DFT results

| formula | symmetry | case | theory | remark | surface energy [J/m2] |
|---|---|---|---|---|---|
| Li<sub>2</sub>GeO<sub>3</sub> | Cmc2<sub>1</sub> | (100)-oriented surface, 9.7 Å thick | rigid-ion Morse (force field) | - | 0.73 |
| In<sub>3</sub>P<sub>2</sub>Sb | I-4m2 | (100)-oriented surface, 4.3 Å thick | PET-OMat-S (machine-learned potential) | - | 0.37 |
| LiNbO3 | C2/c | (001) surface, 19.6 Å film | r2SCAN+D3(BJ)-ATM | doubtful: it includes the strain energy of another functional's geometry | 2.46 |
| zinc-blende ZnS | F-43m | (110) surface, 11.4 Å film | LDA | doubtful: it includes the strain energy of another functional's geometry | 0.66 |